r²SCAN shifted to the HSE06 gap predicts that ScIn3F6 (I4/m) has an ordinary index no at 589 nm (E ⊥ c) of 2.08 and a n (E ∥ c, λ = 589 nm) of 2.05.
r²SCAN shifted to the HSE06 gap with spin–orbit coupling predicts that hexagonal MoW3Se4S4 (P-6m2, hexagonal) has an ordinary index no at 589 nm (E ⊥ c) of 4.63 and a n (E ∥ c, λ = 589 nm) of 3.28.
r²SCAN+rVV10 shifted to the HSE06 gap predicts that CsDyTe4 (P4/nbm) has an ordinary index no at 589 nm (E ⊥ c) of 4.49 and a n (E ∥ c, λ = 589 nm) of 2.62.
r²SCAN shifted to the HSE06 gap gives monoclinic ZnTlPO4 (P2_1, monoclinic) an index of refraction for b-polarized light (589 nm) of 1.83, a refractive index n for 589 nm light polarised nearly normal to the b–c plane of 1.84 and a refractive index (589 nm, 3° from c) of 1.84.